Computed values

[DFT (r2SCAN)] GeSbP₃O₁₂ (No. 148), Agᵢ: ΔM_tot of the cell on adding one Ag atom = 0.00 Bohr magnetons
[DFT (r2SCAN)] HfTlF₇ (No. 4), Agᵢ: ΔM_tot of the cell on adding one Ag atom = 1 Bohr magnetons